{"formula": "hcp Ti", "case": "As_Ti defect, 1 in 36", "xc": "HSE06", "electronic DOS in a window of about ±0.4 eV centered on the Fermi energy [states/eV per atom]": 0.695}
{"formula": "Ga4AlN2P3", "sg": "R3m", "case": "Si substituting for Ga (site 3 of 4), 1 in 12", "xc": "r²SCAN+SOC", "electronic DOS in a window of about ±0.4 eV centered on the Fermi energy [states/eV per atom]": 0.116}
{"formula": "CaLaSe2", "sg": "P4/mmm", "case": "neutral Ca_La defect, 32-atom cell", "xc": "GGA-PBEsol", "electronic DOS in a window of about ±0.4 eV centered on the Fermi energy [states/eV per atom]": 0.327}
{"formula": "ZrTi2PdO", "sg": "I4/mcm", "case": "C_O defect, 1 in 6", "xc": "HSE06", "electronic DOS in a window of about ±0.4 eV centered on the Fermi energy [states/eV per atom]": 0.567}